Simulation summary

r2SCAN shifted to the HSE06 gap predicts that calcium hafnate (space group P4mm, no. 99) has a long-wavelength limit of the optical refractive index n∞ of 1.92, a high-frequency dielectric constant ε∞ of 3.70, an index of refraction at 589 nm of 1.96, a static electronic birefringence of 0.011, an optical anisotropy Δn (589 nm) of 0.012 and an Abbe no. of 41.

r2SCAN+U+rVV10 predicts that copper cobalt bromide (Cu2CoBr5) (space group Cm, no. 8) has an E_f of -0.41 eV atom⁻¹.

r2SCAN+rVV10 shifted to the HSE06 gap predicts that C12H11ClN4O2Pd (space group C2/m, no. 12) has a refractive index (589 nm, 27° from c) of 1.84, a nb(589 nm) of 2.26 and an index of refraction at 50° to the a-axis for a wavelength of 589 nm of 2.37.

r2SCAN gives actinium rhodium silicide (AcRh2Si) (space group Cmcm, no. 63) an absorptive part of the interband relative permittivity at 0.5 eV of 36, an absorptive part of the interband relative permittivity at 0.75 eV of 33, an absorptive part of the interband relative permittivity at 1 eV of 29, an absorptive part of the interband relative permittivity at 1.25 eV of 31, an absorptive part of the interband relative permittivity at 1.5 eV of 25 and an absorptive part of the interband relative permittivity at 2 eV of 19.